monoclinic Zn$_2$Si$_2$P$_3$Bi in No. 5
functional: DFT (PBEsol)
hole mass (harmonic mean over directions): 0.207 m_e

Sc4FePd2Zn in R-3m
functional: PET-OMat-S (machine-learned potential)
energy of formation: -0.6 eV per atom